VTcSi4 (131) surface (space group Cmmm)
functional: DFT-r2SCAN
specific surface energy: 2.23 J/m^2

Lu2Be2SiO7 (space group P-421m)
functional: DFT-r2SCAN
ρ_calc: 6.92 g/cm³
ΔE vs. competing phases: -2 meV per atom
E_coh per atom: 6.81 eV/atom

BeMo2O4 (210) surface (space group Pnma)
functional: r2SCAN+U
specific surface energy: 1.96 J/m^2

Y11ThTa3TcO28 (space group P2)
functional: PBE0
remark: the magnetic order is undecided
magnetization M: 0.07 μB per atom

YBiS3 (100) surface (space group Pnma), slab: large
functional: the study of adsorption in HSE06 (starting from r2SCAN+rVV10's structures)
energy of hydrogen adsorption with the Heyd–Scuseria–Ernzerhof (HSE06) functional: 0.12 eV

La3RuPt2In3 (space group P-62m)
functional: DFT (LDA)
ρ_calc: 10.33 g/cm³
electronic DOS g(EF): 0.83 per eV per atom

Ba2Rh2In (space group C2/c)
functional: DFT-r2SCAN
magnetization M: 0.00 μB per atom

ScTi5N3 (001) surface (space group Imma)
functional: DFT-r2SCAN
specific surface energy: 1.82 J/m^2

IrCuGa2 (110) surface (space group P4/mmm)
functional: DFT-r2SCAN
WF: 4.77 eV

Ga(OH)2F (space group P21/c)
functional: DFT-HSE06
magnetization M: 0.00 μB per atom

Sn3Ta7O20 (space group Cc)
functional: DFT-r2SCAN
heat of formation: -2.74 eV/atom

strontium hexafluorotitanate (SrTiF6) (space group Fm-3m), (100) slab
functional: DFT-r2SCAN
specific surface energy: 0.29 J/m^2